Calculated properties

Hg4CdSe5 in I-4, (120) surface by r2SCAN → surface energy σ 0.23 J/m^2
Ir$_2$LaGe$_2$(001) surface in #129 by r²SCAN+rVV10 → surface energy σ 1.70 J/m^2
Ga$_7$Cu$_8$AsO$_{16}$(120) surface in #12 by r2SCAN → surface energy σ 0.58 J/m^2
AgZnGaS3 in I-42d, (001) surface by r2SCAN → surface energy σ 0.59 J/m^2
Ga$_2$TeSe$_2$(13$\bar{3}$) surface in #9 by r²SCAN+rVV10 → surface energy σ 0.52 J/m^2
Mg16ZrSn8Ge7P32 in I-4, (211) surface by r2SCAN (remark: may be polar) → surface energy σ 0.88 J/m^2
InAu$_2$Sc(111) surface in #225 by r2SCAN → surface energy σ 1.07 J/m^2
ordered BeSn$_{0.5}$Si$_{0.5}$As$_2$(211) surface in #82 by r²SCAN+rVV10 (remark: may be polar) → surface energy σ 1.14 J/m^2
SnHgCuAgTe$_4$(105) surface in #82 by r²SCAN+rVV10 → surface energy σ 0.47 J/m^2
Zr$_2$MgO$_5$(023) surface in #63 by r2SCAN → surface energy σ 1.07 J/m^2
TlFeSe2 in C2/m, (20-1) surface by r2SCAN → surface energy σ 0.11 J/m^2
RuMn$_2$V$_3$(116) surface in #123 by r2SCAN → surface energy σ 2.58 J/m^2
SrSiTeO$_6$(10$\bar{1}$1) surface in #149 by r²SCAN+rVV10 (remark: may be polar) → surface energy σ 1.24 J/m^2
Pt3Si in Pnma, (101) surface by r2SCAN → surface energy σ 1.65 J/m^2
Th$_2$C(0001) surface in #166 by r²SCAN+D4 → surface energy σ 0.86 J/m^2
BiTlSe$_2$(10$\bar{1}$7) surface in #166 by r2SCAN → surface energy σ 0.25 J/m^2